First-principles data

crystal & space group & system & theory & remark & result \\
\hline
the aqueous cleavage of the Si-O bond of SiF3-OB(OH)2 (a cluster model of borosilicate glass) by H3PO4 & - & 3 further explicit waters, etchant at 1 mol/L, associative path & ωB97M-V/SMD//B3LYP-D4 & this method missed its lab check & G(reactant complex) − G(separated reactants) at 25 °C 27.8 kJ mol⁻¹; Gibbs free energy at 25 °C of adduct intermediate Int1 referenced to the infinitely separated reactants 10.5 kJ mol⁻¹; relative Gibbs energy of TS2 (Si-O formation and H transfer, 25 °C, separated reactants = 0) 25.3 kJ mol⁻¹; G(INT2, adduct) − G(separated reactants) at 25 °C 5.6 kJ mol⁻¹; free energy of adduct intermediate IM3 with respect to the isolated reactants at 25 °C 14.0 kJ mol⁻¹; free energy of the adduct INT4 relative to the isolated reactants at 25 °C 25.5 kJ mol⁻¹ \\
the gas-phase dissociative ionization e⁻ + InCl2(NHtBu) → InCl(NHtBu)⁺ + Cl + 2 e⁻ & - & - & B2GP-PLYP-D3(BJ)//ωB97X-D3(BJ) & not checked against measurements & 0 K thermochemical threshold energy 10.74 eV \\
gas-phase reaction Ga(SiH3)3 → Ga(SiH3)2 + SiH3 & - & - & a collision-limit estimate on PBE0-D3(BJ) & not checked against measurements & upper-bound log10 k(p→∞) at 200 °C, with k in s⁻¹ -11.8; upper-bound log10 k(p→∞) at 300 °C, with k in s⁻¹ -6.6; upper-bound log10 k(p→∞) at 400 °C, with k in s⁻¹ -3.0 \\
anatase TiO₂:Al,H (1 Al replacing Ti, 1 interstitial H, 16-formula-unit cell) & - & lowest-energy configuration found, zero stress, space group P1, axes of the ideal anatase cell with a ≤ b & DFT-LDA & not checked against measurements & lattice parameter along the a axis 3.737 angstrom; b-axis lattice constant 3.742 angstrom; c 9.438 angstrom; cell volume divided by the number of formula units 33.00 Å^3; largest cell-angle deviation Δθ_max from 90° 0.1 ° \\
zinc-blende BP & F-43m & La on B's site, neutral, La relaxed off the site & PBEsol (partly with r2SCAN force constants) + T-matrix & not checked against measurements; from a small supercell, whose images affect the defect strongly; the force constants are rough & phonon-scattering resonance frequency f_res 1.5 THz \\
sinoite (Si₂N₂O) & - & O vacancy adjacent to Al incorporated on the Si sublattice, charge 0, spin 1/2, about C1 symmetry, nucleus: N with 3 Si at 1.71 to 1.74 Å, 1.71 Å from the atom with the most spin, the highest in isotropic coupling's size of 3 such & HSE06 hybrid DFT & this charge is never the stable one & ¹⁴N principal hyperfine coupling constant (smallest in magnitude) 19.5 MHz; ¹⁴N A-tensor eigenvalue of intermediate magnitude 19.8 MHz; largest-magnitude principal component of the nitrogen-14 hyperfine interaction 29.8 MHz; part of the ¹⁴N hyperfine constant a_iso due to core-electron spin polarization -2.86 MHz \\
bare p(2×2)-reconstructed Ge(100) surface (buckled dimers) & - & etch step Br2(g) → 2 Br (each on 1 Ge) (Br2 breaking its Br-Br bond), 1.28 nm² supercell & RPBE//r2SCAN+rVV10 & not checked against measurements & product energy relative to the separated reactants -2.92 eV \\
unsupported 5-cation-layer HfO₂ (111) slab cleaved from the monoclinic P21/c phase & - & surface peroxide formed by adding 4 O to each face of the 49 Å² cell & one-shot HSE06 on r2SCAN+rVV10 orbitals and geometries & not checked against measurements & specific surface energy (mean of both faces, relative to the crystal and free O2 at 0 K) 2.25 J/m²; energy with respect to the bulk monoclinic (P21/c) phase and isolated O₂ at 0 K 681.7 meV per cation; energy change on O₂ uptake by the bare film to form peroxide, per oxygen atom added (negative if favored) 0.680 eV; IE shift vs. bare film (from bulk Ev, avg. of both faces) 1.10 eV \\